Calculated properties

SiP$_4$SeCl$_2$(102) surface (space group P2$_1$/c) by r²SCAN+rVV10 (remark: perhaps lowered by a distortion) -> surface energy 0.28 J/m^2
SnNi$_2$Dy$_2$ (space group P4/mbm) by r2SCAN -> volume per atom 19.4 Å³/atom
TaVSn2Sb2 (space group F222) by r2SCAN -> volume per atom 21.3 Å³/atom
NiCoSi$_4$(112) surface (space group P4/mmm), NSP calculation by PBEsol -> surface energy 1.80 J/m^2
TiTa3S8 (space group P2/m) by vdW-DF-cx -> theoretical energy band gap 0.00 eV
O3-TiNaO$_2$ (space group R$\bar{3}$m), bands: r2scan, kelvin: 600 by r²SCAN+DMFT on the frontier bands at 600 K -> instantaneous local magnetic moment along one axis from DMFT on the frontier bands 1 μB
Cs2CuAuO2 (space group P42/mnm) by r²SCAN+U -> modulus of rigidity 10 GPa, modulus of elasticity in tension 27 GPa
Y$_2$CaSr$_6$O$_9$(10$\bar{1}$1) surface (space group P$\bar{3}$1m) by r²SCAN+rVV10 -> vacuum work function 2.88 eV
CrYGeO$_5$ (space group Pbam) by r²SCAN+U (remark: without scattering by spins) -> κ$_L$ along a at 600 K (BTE, r2SCAN+U) 3.29 W/mK, b-axis κ$_L$ at 600 K from the phonon BTE with r2SCAN+U 4.81 W/mK, r²SCAN+U Boltzmann transport lattice thermal conductivity κ$_{lat}$ along [001] at 600 K 4.21 W/mK, largest principal value of the r2SCAN+U BTE lattice thermal conductivity tensor at 600 K 4.81 W/mK, κ$_l$,avg (600 K, isotopically pure, BTE, r²SCAN+U) 4.13 W/mK
AlSi$_3$C$_3$N (space group R3m) by G0W0@r²SCAN -> theoretical direct bandgap E$_g$,dir (G0W0 with SOC) 3.77 eV, theoretical G0W0+SOC direct–fundamental gap difference 1.11 eV
Lu$_3$As$_2$Se (space group Immm) by r2SCAN -> K$_0$ 88 GPa
TiAlSbO$_6$ (space group P4$_2$nm) by r²SCAN, quasi-harmonic to first order -> mean linear thermal expansion coefficient at 300 K from r2SCAN 5.0 10⁻⁶/K, r2SCAN average linear TEC in the range 300–1000 K 6.6 10⁻⁶/K, r2SCAN-calculated mean Grüneisen constant at 300 K 1.16, constant-volume thermal pressure coefficient at 300 K from the r2SCAN functional 3.26 MPa/K
Pd$_3$CaP (space group Aea2) by r2SCAN -> magnetic moment per atom 0.00 μB per atom
CdZnGeSe4 (space group I-4), (211) surface by r2SCAN -> surface energy 0.42 J/m^2
Ag$_8$Ba (space group P4/mbm) by r2SCAN -> density ρ 8.22 g/cc, cohesive energy E$_c$ 2.82 eV/atom, density of states at the Fermi level 0.377 per eV per atom
ThSnNSeI (space group P4/nmm) by HSE06 -> theoretical energy band gap 1.17 eV